crystal & space group & system & functional & result \\
\hline
K2LaO6At & Fm-3m & Se substituting for At, 1 in 4 & r²SCAN & net spin magnetization integrated over the cell 1 μ_B; highest spin moment of any atom 0.143 μ_B \\
Ti3ZnO & #63 & neutral point defect Vac_Ti (site 1 of 2), 30-atom supercell & HSE06 & electronic DOS in a window of about ±0.4 eV centered on the Fermi energy 0.466 states/eV per atom \\
Sr2NiSi3 & #25 & point defect Co_Ni, site fraction 1/4 & PBEsol & substitution energy 0.59 eV \\
K2Y4Cu4Se9 & #12 & - & r²SCAN & lattice parameter a 14.24 angstrom; unit-cell edge length b 4.101 angstrom; lattice constant c 16.48 angstrom \\
MgCd5S2Te4 & #8 & neutral point defect Vac_S (next to 2 Cd and 2 Mg), 24-atom supercell, elemental reference states & r²SCAN & defect formation enthalpy ΔH_f 3.47 eV \\
MnSnSe4 & #12 & neutral point defect Vac_Sn, 36-atom supercell & r²SCAN & electronic DOS in a window of about ±0.4 eV centered on the Fermi energy 0.320 states/eV per atom; electron spin polarization in an energy window around E_F 27.92 %; net spin magnetization integrated over the cell 14.36 μ_B; highest spin moment of any atom 3.448 μ_B \\
ScNiAl4 & #11 & - & MACE-MPA-0 (machine-learned potential) & ΔH_f -0.50 eV per atom \\
Rb2Se5 & #12 & - & PET-OMat-S+D3(BJ) (machine-learned potential) & ΔH_f -0.62 eV per atom \\
HfCoSi & #129 & neutral point defect Si_i, 24-atom supercell & LDA & electronic DOS in a window of about ±0.4 eV centered on the Fermi energy 0.581 states/eV per atom \\
Fe2AlB2 & #127 & (101) surface, 8.8 Å thick film & HISS & net magnetic moment μ 0.80 μB per atom \\
Sr2Ti2AsSbOF2 & #107 & - & PBEsol+DMFT & largest persistent d-electron local moment in the paramagnet 0.318 μ_B; maximum instantaneous local moment of a d shell 1.502 μ_B; mass enhancement m*/m 1.437 \\
sillimanite (Al2SiO5) & - & point defect C_O (next to 1 Al and 1 Si), site fraction 1/20 & BEEF-vdW & net spin magnetization integrated over the cell 2 μ_B; highest spin moment of any atom 0.817 μ_B \\
ordered Cd0.5Hg0.5S0.25Se0.75 & #156 & neutral point defect S_Se (site 1 of 3), 32-atom supercell & r²SCAN & mean radial displacement of the defect's first coordination shell (positive outward) -0.081 angstrom; largest displacement magnitude among host-lattice atoms 0.123 angstrom \\
chromium nitride (CrN) & #139 & point defect Sb_Cr, site fraction 1/16 & r2SCAN+rVV10 & electronic DOS in a window of about ±0.4 eV centered on the Fermi energy 0.194 states/eV per atom; electron spin polarization in an energy window around E_F -10.54 %; net spin magnetization integrated over the cell 2.456 μ_B; highest spin moment of any atom 2.590 μ_B \\
BeAg2I4 & #121 & (101) surface, 5.6 Å thick film & r²SCAN & electron affinity 2.82 eV \\
cubic perovskite strontium ferrate(IV) & - & point defect Nb_Sr, site fraction 1/8 & r²SCAN & lattice parameter a 3.856 angstrom; average distance from the dopant site to its 12 nearest neighbors 2.517 angstrom; ΔV/V (per-atom volumes) 2.347 % \\